Q: What does r²SCAN give for LaCO (space group C2/m, #12)?
A: The bulk modulus is 92 GPa.

Q: What does HSE06 give for Ba3La4O9 (space group Cc, #9)?
A: The calculated least direct gap is 5.09 eV.

Task: estimate the r²SCAN result for rock-salt LaSb (space group Fm-3m).
Answer: shear modulus 33 GPa and Young's modulus 82 GPa

Task: estimate the r²SCAN result for MgNb8O14 (space group Pbam, #55).
Answer: bulk modulus 176 GPa

Task: estimate the r²SCAN result for Ti5Si2C3 (space group R-3m, #166).
Answer: elongation of the equilibrium shape 1.38, flatness of the equilibrium shape 1, share of the equilibrium shape on its main form of face 44.9 %, mean surface energy of the equilibrium shape 2.24 J/m², formation energy of a 5 nm particle -0.673 eV per atom and sphericity of the equilibrium shape 0.91

Task: estimate the r2SCAN+U+rVV10 result for NiS2O6F2 (space group P-3, #147).
Answer: exfoliation energy 12.58 meV/Å²

Q: What does r²SCAN give for Mg2HgSe3 (space group Cc, #9)?
A: The electronic permittivity by r2SCAN is 5.60.

Task: estimate the r²SCAN result for Zr6Sn2O (space group P4/mnc, #128).
Answer: net moment 0.00 μB per atom

Q: What does r2SCAN+U give for Cu32Cd15CoO64 (space group P1) (remark: the magnetic order is undecided)?
A: The net moment is 0.03 μB per atom.

Task: estimate the r²SCAN result for Sc2Mg2Hf (space group P63/mmc, #194).
Answer: volume 23.7 Å³ per atom

Q: What does r²SCAN give for La31Zr (space group Pm-3m, #221)?
A: The density is 6.27 g/cm³ and the cohesive energy is 3.96 eV/atom.

Q: What does r2SCAN+rVV10 give for In2Se2S (space group I41md, #109)?
A: The bulk modulus is 20 GPa.